DFT results

Compound, Space group, Case, Functional, Electron affinity [eV]
orthorhombic C₁₀H₈N₆Se₂Zn, "Cmce, orthorhombic", "(130) surface, H termination above HSe, C₂H (out of C₄H₂N), N, C, C₂HN (out of C₄H₂N), H, N, Zn, N and HSe, from the bulk band edges", DFT-HSE06, 3.51